Q: What does transition-state theory on HSE06-D3(BJ)//r2SCAN+rVV10 give for bis(ethylcyclopentadienyl)ruthenium adsorbed on a full inhibitor layer of butyltrihydroxysilane (bound by Si(nBu)(OH)3 + H* → SiC4H11O2* + H2O; 2.8 per nm²), less one molecule per cell, on amorphous SiO2 with 4.1 OH per nm² (1.45 nm² cell, gas at 10 Pa) (remark: not checked against measurements; one patch of a glass that a learned potential made; the slab has a lower form; with estimated vibrations)?
A: The log10 θeq of the intact molecule at 250 °C, neglecting reactions is -4.5.